Task: estimate the GGA-PBE result for a neutral vacancy on the Zn sublattice (6-fold site) in cubic Ti3Zn3N (space group #227) (28-atom cell, chemical potentials of the pure elements) (remark: doubtful: it includes the strain energy of another functional's geometry).
Answer: formation energy 1.72 eV

Task: estimate the WC result for a neutral Mg vacancy (12-fold site) in CaMg2 (space group P63/mmc) (36-atom cell, Mg-rich) (remark: doubtful: it includes the strain energy of another functional's geometry).
Answer: formation energy 1.15 eV

Q: What does WC give for a neutral Si-on-Sn antisite in rhombohedral ordered Sn0.25Si0.75 (space group #160) (silicon-rich, 28 atoms/cell) (remark: doubtful: it includes the strain energy of another functional's geometry)?
A: The formation energy is 0.24 eV.

Task: estimate the PET-OMat-S+D3(BJ) (machine-learned potential) result for a neutral vacancy on the S sublattice (site 2 of 3) in trigonal ordered HfS1.5Se0.5 (space group #156) (24-atom cell, chemical potentials of the pure elements).
Answer: formation energy 4.04 eV